Calculated properties

Within DFT (PBEsol), ordered Mg0.5Zn0.5Se (R3m, no. 160) (remark: doubtful: it includes the strain energy of another functional's geometry) is found to have a ΔHf of -0.9 eV per atom.
Within DFT (PBE), monoclinic wolframite ScNbO4 is found to have a ΔHf of -3.1 eV per atom.
A freestanding sheet of NbO2 (P63/mmc, no. 194) (layer number N = 1) was studied in PBE+D3(BJ), where its ΔHf equals -2.2 eV per atom.
hexagonal BaTiO3 (P63/mmc, no. 194) was studied in r2SCAN meta-GGA, where its ΔHf equals -3.4 eV per atom. In the lab, BaTiO3 (P4mm) shows a formation enthalpy of -1659.8 kJ/mol (298 K).
ordered HfSe0.75Te1.25 (P3m1, no. 156) was studied in DFT (PBE) (remark: doubtful: it includes the strain energy of another functional's geometry), where its ΔHf equals -1.0 eV per atom.
γ-Y2Si2O7 was studied in DFT (PBE) (remark: doubtful: it includes the strain energy of another functional's geometry), where its ΔHf equals -3.2 eV per atom.
A freestanding sheet of TaMoS4 (Pm, no. 6) (layer number N = 1) was studied in PET-OMat-S (machine-learned potential) (remark: doubtful: it includes the strain energy of another functional's geometry), where its ΔHf equals -1.0 eV per atom.
Pt2NiCd (C2/m) was studied in r2SCAN meta-GGA (remark: doubtful: it includes the strain energy of another functional's geometry), where its ΔHf equals -0.1 eV per atom.